First-principles data

reaction AlCpCl* → Al(Cp)* + Cl* on Al/Sc-terminated Al3Sc(111)
functional: RPBE//rev-vdW-DF2
remark: this method puts whole depositions too far uphill
ΔrE for separately adsorbed species: -0.39 eV

Al(CH3)2Cl* fragmentation step giving Al(CH3)Cl* + CH3* on an Mo(110) slab
functional: RPBE//rev-vdW-DF2
remark: this method puts whole depositions too far uphill; a pose with a barely broken bond is lower
ΔrE for separately adsorbed species: -0.26 eV

methylated amorphous SiO2 (a model of SiOCH), with 2.8 Si-CH3 and 1.4 OH per nm², reaction OctPO3H2 → C8H18O3P* + H* (by O-H scission, opening one of the surface's Si-O bonds; OctPO3H2 = octylphosphonic acid), 2.90 nm² cell
functional: rev-vdW-DF2//r²SCAN+rVV10
remark: not checked against measurements; one patch of a glass that a learned potential made; the slab may have a lower form
ΔE, separated reactants → adsorbed products, annealed surface: -0.18 eV

pristine W(110), reaction [C4H7O]* + Hf(NEtMe)4 → NEtMe* + [C4H7O]Hf(NEtMe)3* (Hf(NEtMe)4 = tetrakis(ethylmethylamido)hafnium) at a full inhibitor layer of butanal (bound by butanal → C4H7O* + ½ H2; 4.0 per nm²), less one molecule per cell,, 1.48 nm² of surface per supercell
functional: optB88-vdW//r²SCAN+rVV10
remark: not checked against measurements
ΔE, separated reactants → adsorbed products: -0.19 eV

H-transfer step from adsorbed AlH3Cl to the Cu(111) surface, AlH3Cl* → AlH2Cl* + H*
functional: r²SCAN+rVV10//rev-vdW-DF2
remark: this method puts whole depositions too far uphill
ΔrE for separately adsorbed species: -0.11 eV

the reaction SiCl2SiCl3* → SiCl3* + SiCl2* on Si-terminated TiSi(210) (axes b < c < a)
functional: r²SCAN+rVV10//rev-vdW-DF2
remark: not checked against measurements
ΔrE for separately adsorbed species: -0.41 eV

H-transfer step from adsorbed CHC to the Ru(10-11) surface, CHC* → C2* + H*
functional: optB88-vdW//rev-vdW-DF2
remark: not checked against measurements
ΔrE for separately adsorbed species: 0.47 eV

the reaction Mo(NH2)(HI)I* → Mo(NH2)I* + HI* on Mo/N-terminated β-Mo2N(001)
functional: r²SCAN+rVV10//rev-vdW-DF2
remark: this method puts whole depositions too far uphill; the program warned about an electronic state
ΔrE for separately adsorbed species: -0.05 eV

dissociation of adsorbed SiBr3Cl into adsorbed SiBr3 and adsorbed Cl on the Si-terminated (021) surface of C49-TiSi2 (indexed with a < c < b)
functional: optB88-vdW//rev-vdW-DF2
remark: not checked against measurements
ΔrE for separately adsorbed species: -1.21 eV

a-HfO2 (6.7 OH/nm²), reaction Hf(NMe2)4 → HfC8H24N4(H)* (in which the surface's O-H bond parts, with what it took from the surface in brackets; Hf(NMe2)4 = tetrakis(dimethylamido)hafnium) at a full inhibitor layer of 3-hexyne (bound by hexyne + H* → C6H11*; 2.5 per nm²), less one molecule per cell,, 1.19 nm² of surface per supercell
functional: ωB97M-V//r²SCAN+rVV10
remark: not checked against measurements; one patch of a glass that a learned potential made
ΔE, separated reactants → adsorbed products: -1.94 eV

the reaction BH3* → BH2* + H* on Rh(111)
functional: optB88-vdW//rev-vdW-DF2
remark: not checked against measurements
ΔrE for separately adsorbed species: -0.13 eV

pristine Co(0001) surface, etch step ClF3(g) → Cl (on 3 Co) + 3 F (each on 3 Co) (ClF3 breaking its Cl-F bond), periodic surface cell, 0.84 nm² in area
functional: rev-vdW-DF2//r²SCAN+rVV10
remark: not checked against measurements
ΔE from the separated reactants to the product: -9.08 eV